{"formula": "NiFeMn2", "sg": "I-4m2", "xc": "r2SCAN", "density of electronic states g(E) within roughly 0.4 eV on either side of the Fermi level [states/eV per atom]": 0.864, "degree of spin polarisation around EF [%]": -59.06}
{"formula": "Zn4S2SeTe", "sg": "P-4m2", "case": "As_S defect, substitution level 1/8", "xc": "r2SCAN+D4", "ΔE_sub [eV]": 2.28}
{"formula": "Co2YLa", "sg": "Amm2", "case": "Co_i^{0} defect, simulation box of 28 atoms", "xc": "HSE06", "density of electronic states g(E) within roughly 0.4 eV on either side of the Fermi level [states/eV per atom]": 0.593, "degree of spin polarisation around EF [%]": -3.40, "total magnetic moment per cell [Bohr magnetons]": 13.09, "largest single-site spin moment (m_max) [Bohr magnetons]": 1.793}
{"formula": "Y4SbBi3", "sg": "P2/c", "case": "As_Bi defect (site 3 of 3), substitution level 1/12", "xc": "PET-OMat-S (machine-learned potential)", "ΔE_sub [eV]": -1.10}
{"formula": "NiPd2SiGe3", "sg": "Cm", "xc": "PBEsol", "E_form [eV atom⁻¹]": -0.32}
{"formula": "SnZnY", "sg": "P63/mmc", "case": "Ca_Y defect (next to 6 Zn), substitution level 1/12", "xc": "PBEsol", "density of electronic states g(E) within roughly 0.4 eV on either side of the Fermi level [states/eV per atom]": 0.186}
{"formula": "Zn2HgSe2Te", "sg": "P3m1", "case": "(11-20) facet, 8.4 Å thick", "xc": "PBEsol", "surface energy σ [J/m^2]": 0.25}
{"formula": "ZnAg2CaF8", "sg": "C2/m", "xc": "PBEsol", "density of electronic states g(E) within roughly 0.4 eV on either side of the Fermi level [states/eV per atom]": 0.405, "Hill-averaged shear modulus GH [GPa]": 18.44, "isotropic Young's modulus in the Voigt–Reuss–Hill (VRH) scheme [GPa]": 51.01, "νH": 0.384, "polycrystalline P-wave velocity [km s⁻¹]": 4.613, "polycrystalline shear wave velocity [km s⁻¹]": 2.005}
{"formula": "RuLaBa2O6", "sg": "R-3", "case": "Sc_Ba defect, substitution level 1/6", "xc": "r2SCAN", "remark": "not the ground state", "atomic volume change ΔΩ/Ω0 [%]": -3.409}
{"formula": "Mo2WTaN4", "sg": "C2", "case": "C_i^{0} defect, simulation box of 24 atoms", "xc": "rev-vdW-DF2", "density of electronic states g(E) within roughly 0.4 eV on either side of the Fermi level [states/eV per atom]": 0.408}
{"formula": "Co2PtNi2", "case": "(001) film, about 8 Å thick ({110} on the underlying tetragonal axes)", "xc": "r2SCAN", "density of electronic states g(E) within roughly 0.2 eV on either side of the Fermi level [states/eV per atom]": 0.930, "degree of spin polarisation around EF [%]": -69.57, "largest single-site spin moment (m_max) [Bohr magnetons]": 2.135}
{"formula": "SnHfSSe3", "sg": "P2/m", "case": "Sb_Sn defect (next to 2 S and 4 Se), substitution level 1/4", "xc": "r2SCAN+D3(BJ)", "lattice parameter a [Å]": 6.601, "unit-cell edge length b [Å]": 3.728, "lattice constant c [Å]": 12.33, "mean dopant–neighbour distance over the 6 closest atoms [Å]": 2.685, "atomic volume change ΔΩ/Ω0 [%]": 0.102}